BiCa2NbO6 (R3, #146) by HSE06 (remark: doubtful: it includes the strain energy of another functional's geometry) → ΔH_f -2.6 eV per atom
Li2CaPH (Cmcm) by PBEsol → ΔH_f -0.8 eV per atom